According to PBEsol, rhombohedral Ni₃Be₄ [R3̄] has a density of 5.88 g/cm3 and a DOS at EF of 0.41 per eV per atom.
At the r2SCAN level, cubic Cs₂LiScBr₆ [Fm3̄m] shows a density of 4.12 g/cm3, an energy above the convex hull of competing phases of 8 meV atom⁻¹ and an E_coh of 3.51 eV atom⁻¹.
According to r2SCAN, orthorhombic Ag₂MnGaTe₄ [Pmn2₁] has a density of 6.30 g/cm3, an energy above the convex hull of competing phases of 107 meV atom⁻¹, an E_coh of 2.84 eV atom⁻¹ and a DOS at EF of 0.20 per eV per atom.
At the r2SCAN+rVV10 level, orthorhombic Th₃Ge₂Se₂ [Fdd2] shows a density of 9.38 g/cm3, an E_coh of 6.04 eV atom⁻¹ and a DOS at EF of 0.062 per eV per atom.
At the r2SCAN level, monoclinic Co₅H₃ [C2/m] shows a density of 8.40 g/cm3, an energy above the convex hull of competing phases of 108 meV atom⁻¹, an E_coh of 3.72 eV atom⁻¹ and a DOS at EF of 0.60 per eV per atom.
According to r2SCAN+U, trigonal Sr₃Co₃O₈ [P3̄m1] has a density of 4.98 g/cm3.
According to r2SCAN+D4, rhombohedral Lu(OH)₃ [R3c] has a density of 5.32 g/cm3 and an energy above the convex hull of competing phases of 50 meV atom⁻¹.
At the r2SCAN+U level, NiBO3 [Cmcm] shows a density of 4.10 g/cm3 and an energy above the convex hull of competing phases of 136 meV atom⁻¹.
According to r2SCAN, NaMgSc3F12 [P3] has a density of 3.77 g/cm3 and an E_coh of 5.46 eV atom⁻¹.
According to r2SCAN+U, delafossite CoPdO2 [R-3m] has a density of 7.99 g/cm3, an energy above the convex hull of competing phases of -17 meV atom⁻¹ and a DOS at EF of 0.12 per eV per atom.
According to r2SCAN+rVV10, monoclinic Cu₇Al₇Cr₆Se₂₀ [C2] has a density of 4.75 g/cm3, an energy above the convex hull of competing phases of 146 meV atom⁻¹, an E_coh of 3.92 eV atom⁻¹ and a DOS at EF of 0.25 per eV per atom.
According to PBE, Ag5Te2S [Fmmm] has a density of 7.19 g/cm3, an energy above the convex hull of competing phases of 31 meV atom⁻¹, an E_coh of 2.59 eV atom⁻¹ and a DOS at EF of 0.18 per eV per atom.
According to PBE, Ta2TcFe [Fm-3m] has a density of 13.95 g/cm3, an energy above the convex hull of competing phases of 62 meV atom⁻¹, an E_coh of 7.31 eV atom⁻¹ and a DOS at EF of 0.55 per eV per atom.
According to r2SCAN+rVV10, hexagonal Cs₂K₂AuSb [P6̄m2] has a density of 4.62 g/cm3, an energy above the convex hull of competing phases of 55 meV atom⁻¹ and an E_coh of 2.12 eV atom⁻¹.
According to r2SCAN+U, orthorhombic BaCo₂O₄ [Ima2] has a density of 4.97 g/cm3.
At the r2SCAN level, AgVO3 [C2/c] shows a density of 4.55 g/cm3, an energy above the convex hull of competing phases of 65 meV atom⁻¹ and an E_coh of 5.00 eV atom⁻¹. Measurements on AgVO3 (orthorhombic) find a density of 5200 kg/m³, or 5.2 g/cm³.
At the r2SCAN level, tetragonal CePa [I4₁/amd] shows a density of 12.16 g/cm3, an energy above the convex hull of competing phases of 65 meV atom⁻¹, an E_coh of 5.11 eV atom⁻¹ and a DOS at EF of 1.81 per eV per atom.
At the r2SCAN level, MgMnNi2 [Fm-3m] shows a density of 6.36 g/cm3, an energy above the convex hull of competing phases of 17 meV atom⁻¹, an E_coh of 3.77 eV atom⁻¹ and a DOS at EF of 0.20 per eV per atom.
At the r2SCAN level, rhombohedral ordered YMg₁.₅Zn₁.₅ [R3m] shows a density of 4.49 g/cm3, an energy above the convex hull of competing phases of 13 meV atom⁻¹, an E_coh of 2.51 eV atom⁻¹ and a DOS at EF of 0.35 per eV per atom.
According to r2SCAN, monoclinic KReCl₆ [C2/c] has a density of 3.49 g/cm3, an energy above the convex hull of competing phases of 0 meV atom⁻¹, an E_coh of 3.23 eV atom⁻¹ and a DOS at EF of 0.47 per eV per atom.
At the PBE level, orthorhombic CuTa₃O₈ [Amm2] (spin polarization neglected) shows a density of 8.83 g/cm3 and an E_coh of 6.83 eV atom⁻¹.
At the r2SCAN level, CoS [P42/mmc] shows a density of 4.61 g/cm3, an E_coh of 4.05 eV atom⁻¹ and a DOS at EF of 0.74 per eV per atom. In the lab, CoS (P63/mmc) shows a density of 5.45 g/cm³ (sulfur-rich CoS1+x, x = 0.04-0.13) and a cohesive energy of 805 kJ/mol (heats of formation).
At the PBE level, CsSbSiS4 [P21] shows a density of 3.21 g/cm3, an energy above the convex hull of competing phases of -36 meV atom⁻¹ and an E_coh of 3.66 eV atom⁻¹.
According to r2SCAN, Ti4Nb9 [I4/m] has a density of 7.41 g/cm3, an energy above the convex hull of competing phases of 38 meV atom⁻¹, an E_coh of 5.86 eV atom⁻¹ and a DOS at EF of 1.59 per eV per atom.